## diffusion of the interstitial H along the coincidence interface of C54 TiSi2(001) with two sheets of graphene, matched at 1:4 surface cells, rotated by 0.1°, graphene strained by -2.8% and -3.4%, with a the shortest axis and c the longest
RPBE+D4 results
remark: the same calculation in r2SCAN missed its lab check; an idealized interface
segregation energy from the same defect in bulk TiSi2 (negative if bound): -0.62 eV